Relaxed structures from a DFT study of B on Si's site next to Si on Hf's site in HfSiO4 (I41/amd)

They can include metastable forms and reference structures, such as a clean host or a free molecule. Learned potentials proposed many of the starting structures, and made any amorphous part.

A periodic cell (BHf29O120Si30, charge -3), relaxed in DD-r2SCAN (26.9% exact exchange):
180
Lattice="9.8282 3.2761 8.9057 3.2761 -9.8282 -8.9057 -3.2761 9.8282 -8.9057" pbc="T T T"
O -0.008 1.18 -15.906
O 1.216 -3.285 -14.413
O 1.222 -0.078 -13.8
Hf 3.295 -0.001 -13.351
Si 0.002 3.195 -13.36
O 3.286 -2.073 -12.931
O 3.27 2.059 -12.933
O 0.007 1.903 -12.403
O -0.002 4.288 -12.235
Si 3.276 -3.281 -11.865
Si 3.274 3.275 -11.872
O 2.089 -0.02 -11.46
O 4.509 0.002 -11.455
O -2.194 6.724 -11.367
O 2.066 -3.279 -10.801
O 4.484 -3.284 -10.8
O 2.092 3.241 -10.783
O 4.491 3.287 -10.812
Si 3.276 -6.57 -10.388
Si 3.299 -0.005 -10.392
Hf 0.002 3.334 -10.434
Hf 6.545 3.284 -10.386
O 6.526 -1.204 -9.955
O 0.006 1.205 -10.004
O 6.523 1.218 -9.958
O -0.007 5.203 -9.719
O 3.258 -7.775 -9.319
O 3.273 -5.356 -9.331
O 3.282 -1.215 -9.329
O 3.293 1.197 -9.316
O 3.28 5.351 -9.298
Hf 3.263 -3.287 -8.878
Si -0.005 0.022 -8.92
Si 6.535 0.008 -8.895
Hf 3.258 3.275 -8.901
Si -0.004 6.531 -8.881
O 1.185 -3.269 -8.482
O 5.344 -3.284 -8.479
O 5.336 3.288 -8.486
O 7.749 3.256 -8.484
O 1.229 3.199 -8.447
O 5.342 -6.557 -7.85
O 1.199 0.011 -7.846
O 5.328 0 -7.824
O 7.736 0.021 -7.835
O -1.197 6.587 -7.788
O 1.216 6.618 -7.816
Hf 3.272 -6.566 -7.417
Si 6.565 -3.275 -7.418
Hf 3.266 -0.024 -7.415
Si -0.011 3.264 -7.431
Si 6.542 3.272 -7.417
Hf 3.275 6.56 -7.42
O 3.229 -4.496 -7.025
O 3.234 -2.077 -7.039
O 9.834 2.047 -7.047
O 3.302 2.059 -6.986
O 3.267 4.485 -6.997
O 6.614 -4.513 -6.398
O 6.61 -2.045 -6.391
O 6.519 2.065 -6.35
O 0.01 4.486 -6.368
O 6.556 4.482 -6.353
O -0.01 2.074 -6.334
O 0.015 8.632 -6.34
Si 9.834 3.236 -5.951
Hf 6.544 -6.538 -5.937
Si 3.244 -3.284 -5.923
Hf 6.556 -0.019 -5.93
Si 3.277 3.277 -5.934
Hf -0.014 6.559 -5.937
Hf 6.563 6.572 -5.94
O 4.48 -6.584 -5.546
O 4.46 -0.055 -5.485
O 2.049 0.024 -5.53
O 8.614 0.014 -5.53
O 8.623 6.514 -5.539
O 2.069 6.559 -5.509
O 4.485 6.551 -5.514
O 4.591 -3.262 -5.11
O 1.925 -3.224 -5.032
O 8.606 -3.251 -4.859
O 8.613 3.194 -4.897
O 2.067 3.284 -4.869
O 4.484 3.302 -4.866
O 2.08 9.841 -4.866
Si 9.821 -0.01 -4.471
Hf -0.01 3.28 -4.466
Hf 6.559 3.277 -4.455
Hf 6.444 -3.274 -4.409
Si 3.234 0.009 -4.436
Si 3.278 6.563 -4.447
O 6.563 -5.364 -4.049
O 6.581 -1.185 -4.049
O -0.007 1.228 -4.026
O 6.525 1.218 -4.023
O 0.002 5.341 -4.029
O 6.554 5.347 -4.039
O 6.567 7.762 -4.037
O 9.831 -5.344 -3.392
O 9.826 -1.208 -3.386
O 9.82 1.182 -3.378
O 3.292 1.25 -3.406
O 3.27 5.354 -3.382
O 3.282 7.768 -3.376
O 3.081 -1.125 -3.302
Hf 9.835 -3.271 -2.989
Si 6.536 0.001 -2.966
Hf 9.837 3.24 -2.968
Hf 3.276 3.288 -2.969
Si 6.554 6.559 -2.973
Hf 3.362 9.836 -2.925
Si 2.844 -2.982 -2.767
O 11.908 -3.28 -2.567
O 5.496 -3.229 -2.589
O 7.754 3.272 -2.556
O 7.89 -3.294 -2.453
O 1.213 3.271 -2.546
O 5.342 3.293 -2.549
O 5.383 9.834 -2.438
O 1.177 0.047 -1.881
O 5.326 -0.012 -1.9
O 7.744 0.005 -1.896
O 7.742 6.519 -1.892
O 5.331 6.561 -1.924
Si 6.609 -3.27 -1.48
Hf 3.253 -0.001 -1.469
Hf 9.822 -0.008 -1.48
Si 6.551 3.297 -1.481
Hf 3.274 6.561 -1.473
B 6.503 9.884 -1.469
O 9.88 -4.495 -1.054
O 9.869 -2.063 -1.055
O 3.277 2.073 -1.073
O 9.822 2.062 -1.054
O 3.278 4.486 -1.065
O 3.17 -2.052 -1.003
O 6.566 8.718 -0.52
O 6.5 10.992 -0.488
O 6.588 -2.065 -0.386
O 6.55 2.081 -0.419
O 6.533 4.506 -0.418
Si 9.839 -3.28 -0.002
Hf 6.554 0.001 0.01
Si 3.276 3.276 -0.002
Hf 6.557 6.644 -0.044
Hf 6.538 13.037 -0.022
O 2.061 0.021 0.431
O 4.484 0.006 0.429
O 8.612 -0.002 0.403
O 4.478 6.569 0.386
O 8.584 6.492 0.451
O 8.626 -3.294 1.06
O 11.035 -3.276 1.076
O 4.485 3.254 1.059
O 8.611 3.312 1.052
Hf 6.55 9.831 1.354
Si 3.273 0.006 1.494
Si 9.805 0.006 1.501
Hf 6.546 3.31 1.478
O 6.575 -1.193 1.923
O 6.574 1.219 1.91
O 6.505 5.358 1.903
O 6.529 7.778 1.862
O 9.763 -1.221 2.534
O 9.741 1.238 2.527
O 3.278 1.213 2.558
Si 6.573 0.018 2.99
Hf 9.812 3.274 2.961
Si 6.512 6.576 2.955
O 5.341 3.258 3.386
O 7.748 3.301 3.378
O 7.751 6.579 4
O 7.77 0.013 4.078
Si 6.547 3.276 4.452
Hf 9.844 0.019 4.552
O 9.798 2.11 4.853
O 6.561 2.074 5.525
Si 9.812 3.292 5.941
O 8.599 3.285 6.999

A periodic cell (BHf29O120Si30, charge -1), relaxed in r2SCAN:
180
Lattice="9.8719 3.2906 8.956 3.2906 -9.8719 -8.956 -3.2906 9.8719 -8.956" pbc="T T T"
O 0.028 1.188 -16.003
O 1.205 -3.349 -14.522
O 1.217 -0.027 -13.846
Hf 3.283 -0.001 -13.418
Si 0.004 3.282 -13.431
O 3.284 -2.082 -13.012
O 3.238 2.073 -12.983
O 0.008 2.066 -12.355
O 0.016 4.504 -12.365
Si 3.293 -3.297 -11.935
Si 3.267 3.292 -11.913
O 2.061 -0.013 -11.508
O 4.492 0.012 -11.517
O -2.084 6.569 -11.52
O 2.079 -3.301 -10.859
O 4.509 -3.296 -10.859
O 2.057 3.294 -10.835
O 4.481 3.299 -10.845
Hf 6.579 3.29 -10.497
Si 3.323 -6.588 -10.438
Si 3.277 0.005 -10.435
Hf -0.014 3.272 -10.437
O 6.563 -1.214 -10.023
O -0.061 1.199 -10.015
O 6.572 1.217 -10.037
O 0.001 5.366 -10.027
O 3.335 -7.799 -9.353
O 3.33 -5.376 -9.354
O 3.283 -1.213 -9.363
O 3.269 1.221 -9.359
O 3.288 5.395 -9.355
Si 6.56 0.001 -8.955
Si -0.001 6.582 -8.954
Hf 3.29 -3.288 -8.948
Hf 3.286 3.314 -8.94
O 1.212 -3.292 -8.538
O 5.369 -3.303 -8.533
O 1.2 3.297 -8.528
O 5.359 3.298 -8.536
O 7.803 3.286 -8.531
O 1.169 -0.005 -7.882
O 5.345 0.011 -7.875
O 7.782 -0.012 -7.88
O -1.217 6.561 -7.875
O 1.215 6.605 -7.874
O 5.528 -6.579 -7.847
Hf 3.346 -6.597 -7.471
Si 6.585 -3.305 -7.458
Hf 3.234 0.016 -7.453
Si -0.017 3.284 -7.457
Si 6.579 3.291 -7.47
Hf 3.298 6.659 -7.455
O 3.305 -4.513 -7.04
O 3.281 -2.077 -7.043
O 9.882 2.029 -7.046
O 3.27 2.11 -7.044
O 3.281 4.555 -7.04
O 6.589 -4.511 -6.367
O 6.576 -2.085 -6.391
O -0.004 2.082 -6.368
O 6.575 2.074 -6.392
O -0.013 4.506 -6.386
O 6.581 4.509 -6.393
O -0.002 8.658 -6.382
Si 3.288 -3.292 -5.967
Hf 6.554 -0.003 -5.978
Si 3.279 3.33 -5.97
Si 9.883 3.253 -5.977
Hf -0.002 6.579 -5.97
Hf 6.594 6.586 -5.98
Hf 6.587 -6.585 -5.9
O 4.509 -6.596 -5.563
O 8.656 -0.066 -5.569
O 2.027 0.02 -5.556
O 4.466 0.014 -5.551
O 2.08 6.634 -5.561
O 4.499 6.639 -5.564
O 8.673 6.573 -5.564
O 8.654 -3.389 -4.891
O 2.071 -3.295 -4.893
O 4.502 -3.289 -4.888
O 2.073 3.317 -4.885
O 4.499 3.313 -4.903
O 8.662 3.27 -4.914
O 2.064 9.966 -4.892
Hf 6.581 -3.295 -4.471
Si 9.866 -0.057 -4.48
Si 3.243 0.015 -4.477
Hf 0.005 3.28 -4.472
Hf 6.585 3.292 -4.483
Si 3.29 6.63 -4.472
O 6.57 -1.227 -4.09
O 6.579 1.197 -4.076
O 0.008 5.363 -4.059
O 6.579 5.387 -4.075
O 6.583 7.811 -4.093
O 6.527 -5.366 -4.031
O -0.025 1.216 -4.048
O 9.88 -5.445 -3.413
O 9.886 -1.272 -3.413
O 3.256 -1.208 -3.407
O 3.27 1.228 -3.385
O 9.871 1.173 -3.413
O 3.291 5.402 -3.397
O 3.276 7.848 -3.409
Hf 9.881 -3.372 -3.002
Hf 3.286 -3.287 -2.981
Si 6.575 -0.022 -3.004
Hf 3.334 3.309 -2.964
Hf 9.853 3.269 -2.975
Si 6.58 6.607 -3.005
Hf 3.284 9.952 -3.004
O 5.366 -3.265 -2.554
O 7.797 -3.287 -2.564
O 11.974 -3.296 -2.557
O 5.387 3.292 -2.629
O 7.801 3.288 -2.624
O 5.359 9.858 -2.567
O 1.255 3.29 -2.542
O 5.352 -0.069 -1.941
O 7.803 -0.072 -1.948
O 1.219 0.001 -1.907
O 7.804 6.647 -1.944
O 5.355 6.659 -1.944
Si 6.586 -3.266 -1.479
Hf 3.296 0.015 -1.482
Hf 9.864 -0.013 -1.498
Si 6.595 3.29 -1.511
Hf 3.3 6.597 -1.485
Si 6.573 9.846 -1.485
O 9.882 -4.509 -1.082
O 3.282 -2.071 -1.07
O 9.888 -2.079 -1.07
O 9.815 2.072 -1.066
O 3.44 2.09 -1.014
O 3.437 4.505 -1.021
O 6.579 1.981 -0.616
O 6.574 4.6 -0.616
O 6.591 -2.054 -0.393
O 6.575 8.635 -0.396
O 6.58 11.058 -0.405
Hf 6.579 0.08 -0.054
Hf 6.575 6.5 -0.054
Si 9.894 -3.292 -0.002
Si 9.765 3.28 0.047
Hf 6.58 13.135 0.005
Si 3.516 3.298 0.085
O 2.085 0.002 0.422
O 4.513 0.017 0.426
O 8.648 0.033 0.41
O 8.641 6.546 0.421
O 4.509 6.563 0.421
O 8.674 -3.281 1.076
O 11.117 -3.303 1.072
O 8.6 3.285 1.174
O 4.724 3.294 1.254
Si 3.298 0.007 1.502
Si 9.862 0.011 1.487
Hf 6.572 9.793 1.499
O 6.582 -1.002 1.894
O 6.582 7.582 1.895
O 6.513 1.541 1.997
O 6.518 5.041 1.998
Si 6.348 3.291 2.263
O 9.863 -1.21 2.554
O 3.297 1.214 2.592
O 9.871 1.212 2.579
Si 6.564 0.207 2.982
Hf 9.756 3.292 2.98
Si 6.573 6.374 2.985
O 7.605 3.29 3.52
O 5.37 3.291 3.645
O 7.786 0.108 4.05
O 7.795 6.476 4.055
Hf 9.861 0.013 4.471
B 6.575 3.29 4.647
O 9.842 2.079 4.902
O 6.584 2.153 5.543
Si 9.864 3.29 5.978
O 8.674 3.286 7.077

A periodic cell (BHf29O120Si30, charge -2, net moment 1 μB), relaxed in r2SCAN:
180
Lattice="9.8719 3.2906 8.956 3.2906 -9.8719 -8.956 -3.2906 9.8719 -8.956" pbc="T T T"
O -0.006 1.223 -15.989
Si 0.002 0.003 -14.921
O 1.223 -3.288 -14.526
O 1.219 -0.006 -13.849
Hf 3.301 -0.006 -13.435
Si -0.019 3.326 -13.392
O 3.296 -2.071 -13.018
O 3.286 2.069 -13.01
O -0.004 2.044 -12.38
O -0.044 4.454 -12.244
Si 3.289 -3.29 -11.951
Hf 0.008 0.014 -11.937
Si 3.286 3.287 -11.936
O 2.091 0.002 -11.522
O 4.529 0.006 -11.523
O -1.963 6.58 -11.442
O 2.076 -3.285 -10.869
O 4.503 -3.291 -10.869
O 4.507 3.286 -10.864
O 2.082 3.276 -10.848
Hf -0.007 3.343 -10.451
Si 3.272 -6.584 -10.449
Si 3.31 0.004 -10.449
Hf 6.58 3.292 -10.446
O 6.607 -1.213 -10.036
O 0.007 1.232 -10.037
O 6.604 1.212 -10.034
O -0.047 5.462 -9.902
O 3.268 -7.791 -9.364
O 3.278 -5.365 -9.382
O 3.304 -1.213 -9.381
O 3.305 1.213 -9.367
O 3.278 5.362 -9.365
Si 0.002 0.02 -8.958
Si 6.61 0 -8.952
Hf 3.282 3.29 -8.95
Hf 3.293 -9.861 -8.946
Hf 3.288 -3.289 -8.943
B -0.016 6.581 -8.841
O 1.198 -3.284 -8.543
O 5.374 -3.291 -8.54
O 1.21 3.3 -8.532
O 5.365 3.286 -8.536
O 7.794 3.289 -8.534
O 5.356 -6.593 -7.877
O 1.217 0.008 -7.878
O 5.385 0 -7.882
O 7.827 0.015 -7.884
O -1.151 6.582 -7.92
O 1.131 6.58 -7.941
Si 6.592 -3.295 -7.458
Si -0.008 3.291 -7.463
Si 6.578 3.287 -7.459
Hf 3.215 6.578 -7.5
Hf 3.275 -6.556 -7.445
Hf 3.301 -0.022 -7.449
O 3.274 -4.501 -7.083
O 3.278 -2.077 -7.083
O 3.29 2.071 -7.036
O 9.882 2.082 -7.045
O 3.274 4.502 -7.048
O 6.636 -4.531 -6.417
O 6.642 -2.059 -6.418
O 0 2.071 -6.388
O 6.575 2.074 -6.384
O -0.011 4.491 -6.377
O 6.581 4.505 -6.386
O 0.005 8.671 -6.378
Hf -0.002 6.581 -6.052
Hf 6.567 -6.57 -5.963
Si 3.283 -3.289 -5.962
Hf 0.01 -0.003 -5.968
Hf 6.593 -0.018 -5.97
Si 3.282 3.29 -5.967
Hf 6.563 6.589 -5.975
O 8.668 0.015 -5.554
O 2.063 6.579 -5.579
O 4.494 6.572 -5.554
O 4.488 -6.545 -5.533
O 2.082 -0.021 -5.543
O 4.503 -0.034 -5.539
O 8.648 6.606 -5.543
O 1.962 -3.289 -5.081
O 4.612 -3.291 -5.105
O 8.636 -3.29 -4.874
O 2.066 3.296 -4.894
O 4.503 3.308 -4.898
O 8.654 3.279 -4.895
O 2.088 9.876 -4.893
Si 9.882 0.006 -4.485
Hf -0.016 3.297 -4.478
Hf 6.578 3.29 -4.478
Si 3.276 6.577 -4.491
Hf 6.472 -3.292 -4.444
Si 3.29 -0.032 -4.438
O 6.588 -5.38 -4.061
O 6.592 -1.203 -4.067
O -0.003 1.212 -4.059
O 6.575 1.222 -4.055
O -0.006 5.362 -4.061
O 6.578 5.368 -4.06
O 6.587 7.8 -4.057
O 9.868 -5.374 -3.399
O 9.886 -1.209 -3.408
O 3.298 1.25 -3.427
O 9.886 1.218 -3.405
O 3.268 5.366 -3.407
O 3.278 7.794 -3.412
O 3.256 -1.16 -3.291
Hf 9.839 -3.289 -2.991
Si 0 -0.001 -2.98
Si 6.578 0.001 -2.986
Hf 3.279 3.278 -2.982
Si 6.578 6.583 -2.985
Hf 3.328 9.868 -2.987
O 5.36 -3.292 -2.568
O 11.933 -3.297 -2.572
O 1.201 3.284 -2.565
O 5.363 3.295 -2.567
O 7.794 3.292 -2.565
O 5.434 9.872 -2.567
O 7.81 -3.293 -2.524
Si 3.117 -3.293 -2.291
O 1.197 0.024 -1.885
O 5.376 0.01 -1.896
O 7.8 0 -1.919
O 5.353 6.583 -1.921
O 7.773 6.561 -1.887
Si 6.552 -3.295 -1.498
Hf 3.288 -0.053 -1.496
Hf 9.875 0.004 -1.496
Si 6.578 3.289 -1.491
Hf 3.282 6.573 -1.491
Si 6.627 9.874 -1.473
O 9.873 -4.51 -1.069
O 9.869 -2.073 -1.072
O 3.28 2.058 -1.081
O 9.874 2.088 -1.073
O 3.282 4.492 -1.071
O 3.244 -2.173 -0.947
O 6.569 -2.079 -0.409
O 6.585 2.075 -0.416
O 6.568 4.501 -0.412
O 6.593 8.654 -0.407
O 6.597 11.094 -0.408
Si 9.847 -3.291 0.003
Hf 6.575 -0.008 -0.003
Si 3.281 3.269 0
Hf 6.575 6.578 0.006
O 2.069 0.005 0.429
O 4.506 -0.009 0.422
O 8.647 0.004 0.395
O 4.504 6.574 0.398
O 8.645 6.576 0.428
O 8.626 -3.304 1.07
O 11.064 -3.288 1.083
O 4.503 3.264 1.069
O 8.654 3.313 1.069
Si 3.29 0.002 1.493
Si 9.85 0.004 1.485
Hf 6.576 3.288 1.494
Hf 6.647 9.873 1.477
O 6.579 -1.217 1.912
O 6.593 1.211 1.911
O 6.557 5.365 1.915
O 6.571 7.794 1.915
O 9.802 -1.223 2.541
O 9.805 1.232 2.542
O 3.291 1.219 2.57
Si 6.598 -0.004 2.99
Si 6.547 6.581 2.997
O 5.367 3.275 3.402
O 7.796 3.295 3.404
O 7.807 -0.003 4.072
O 7.781 6.573 4.056
Hf 9.944 0 4.453
Si 6.581 3.287 4.478
O 9.885 2.073 4.903
O 6.589 2.072 5.555
O 8.65 3.286 7.046

A periodic cell (BHf29O120Si30, charge -3), relaxed in r2SCAN:
180
Lattice="9.8719 3.2906 8.956 3.2906 -9.8719 -8.956 -3.2906 9.8719 -8.956" pbc="T T T"
O -0.009 1.189 -15.996
O 1.223 -3.298 -14.497
O 1.229 -0.079 -13.876
Hf 3.309 -0.002 -13.428
Si 0.001 3.213 -13.433
O 3.301 -2.08 -13.006
O 3.283 2.066 -13.007
O 0.008 1.913 -12.47
O -0.006 4.318 -12.301
Si 3.291 -3.295 -11.932
Si 3.289 3.289 -11.939
O 2.095 -0.02 -11.526
O 4.53 0.002 -11.522
O -2.207 6.739 -11.437
O 2.073 -3.293 -10.86
O 4.505 -3.299 -10.859
O 4.512 3.302 -10.871
O 2.098 3.258 -10.843
Si 3.313 -0.005 -10.451
Hf 0.001 3.351 -10.492
Si 3.29 -6.6 -10.446
Hf 6.574 3.299 -10.444
O 0.005 1.214 -10.062
O 6.554 -1.212 -10.013
O 6.551 1.226 -10.016
O -0.006 5.23 -9.786
O 3.272 -7.812 -9.369
O 3.287 -5.377 -9.38
O 3.296 -1.222 -9.379
O 3.307 1.205 -9.367
O 3.293 5.372 -9.351
Si -0.005 0.023 -8.97
Hf 3.272 3.29 -8.951
Hf 3.278 -3.301 -8.929
Si 6.563 0.008 -8.946
Si -0.002 6.563 -8.932
O 1.193 -3.283 -8.532
O 5.364 -3.298 -8.528
O 1.236 3.216 -8.497
O 5.358 3.302 -8.536
O 7.786 3.27 -8.535
O 5.364 -6.587 -7.892
O 1.206 0.012 -7.889
O 5.349 0 -7.867
O 7.773 0.021 -7.879
O 1.224 6.641 -7.857
O -1.205 6.612 -7.832
Hf 3.287 -6.596 -7.458
Si 6.594 -3.29 -7.46
Hf 3.28 -0.023 -7.457
Si -0.012 3.279 -7.472
Si 6.572 3.287 -7.46
Hf 3.289 6.589 -7.462
O 3.242 -4.517 -7.065
O 3.247 -2.084 -7.077
O 9.878 2.054 -7.09
O 3.315 2.067 -7.027
O 3.283 4.508 -7.04
O 6.642 -4.535 -6.433
O 6.638 -2.052 -6.425
O -0.01 2.081 -6.368
O 6.549 2.072 -6.385
O 0.009 4.508 -6.401
O 6.585 4.504 -6.387
O 0.014 8.667 -6.376
Hf 6.573 -6.567 -5.97
Si 3.259 -3.298 -5.956
Hf 6.586 -0.019 -5.964
Si 3.291 3.292 -5.968
Si 9.877 3.25 -5.985
Hf -0.014 6.588 -5.97
Hf 6.592 6.6 -5.974
O 4.502 -6.608 -5.577
O 2.057 0.023 -5.563
O 8.65 0.014 -5.563
O 8.659 6.547 -5.57
O 4.483 -0.053 -5.522
O 2.076 6.589 -5.541
O 4.508 6.58 -5.547
O 4.611 -3.279 -5.129
O 1.94 -3.241 -5.044
O 8.642 -3.266 -4.884
O 8.649 3.208 -4.923
O 2.073 3.301 -4.895
O 4.506 3.319 -4.893
O 2.086 9.884 -4.893
Si 3.251 0.012 -4.463
Si 9.865 -0.009 -4.497
Hf -0.01 3.295 -4.491
Hf 6.588 3.292 -4.481
Si 3.293 6.593 -4.472
Hf 6.473 -3.288 -4.433
O 6.593 -5.385 -4.074
O 6.609 -1.193 -4.074
O -0.007 1.235 -4.051
O 0.002 5.363 -4.054
O 6.585 5.369 -4.064
O 6.594 7.798 -4.061
O 6.554 1.226 -4.048
O 9.875 -5.365 -3.409
O 9.87 -1.215 -3.403
O 9.864 1.19 -3.396
O 3.307 1.262 -3.428
O 3.284 5.376 -3.398
O 3.296 7.805 -3.393
O 3.106 -1.131 -3.323
Hf 9.877 -3.285 -3.006
Si 6.566 0.001 -2.983
Hf 3.291 3.302 -2.985
Hf 9.88 3.256 -2.985
Si 6.583 6.588 -2.989
Hf 3.377 9.879 -2.941
Si 2.859 -3.015 -2.799
O 11.959 -3.294 -2.582
O 5.512 -3.247 -2.608
O 1.22 3.286 -2.562
O 5.364 3.308 -2.566
O 7.79 3.286 -2.573
O 7.925 -3.307 -2.469
O 5.401 9.877 -2.451
O 1.185 0.045 -1.891
O 5.349 -0.01 -1.908
O 7.782 0.004 -1.906
O 7.778 6.549 -1.901
O 5.352 6.59 -1.933
Si 6.635 -3.284 -1.491
Hf 3.269 -0.006 -1.478
Hf 9.866 -0.007 -1.489
Si 6.58 3.312 -1.489
Hf 3.288 6.589 -1.481
B 6.529 9.923 -1.478
O 9.924 -4.517 -1.061
O 9.913 -2.07 -1.062
O 3.292 2.079 -1.082
O 9.866 2.07 -1.062
O 3.292 4.508 -1.071
O 3.196 -2.049 -0.997
O 6.592 8.753 -0.521
O 6.533 11.039 -0.492
O 6.612 -2.072 -0.388
O 6.58 2.088 -0.42
O 6.562 4.528 -0.418
Si 9.883 -3.294 -0.002
Hf 6.582 0.002 0.01
Si 3.291 3.288 -0.002
Hf 6.586 6.674 -0.044
Hf 6.569 13.092 -0.024
O 2.067 0.025 0.432
O 4.508 0.011 0.433
O 8.649 -0.002 0.404
O 4.499 6.598 0.386
O 8.621 6.524 0.452
O 8.661 -3.308 1.068
O 11.086 -3.291 1.084
O 4.507 3.267 1.068
O 8.648 3.326 1.06
Hf 6.58 9.874 1.363
Si 3.288 0.007 1.502
Si 9.85 0.006 1.508
Hf 6.575 3.324 1.486
O 6.605 -1.201 1.931
O 6.606 1.227 1.919
O 6.534 5.379 1.913
O 6.558 7.814 1.871
O 9.79 1.244 2.544
O 9.81 -1.228 2.55
O 3.291 1.221 2.576
Si 6.601 0.017 3.007
Hf 9.856 3.288 2.977
Si 6.541 6.605 2.972
O 5.363 3.272 3.404
O 7.785 3.316 3.396
O 7.788 6.608 4.025
O 7.806 0.012 4.103
Si 6.576 3.291 4.477
Hf 9.886 0.018 4.577
O 9.842 2.116 4.879
O 6.59 2.081 5.559
Si 9.856 3.306 5.974
O 8.636 3.297 7.04
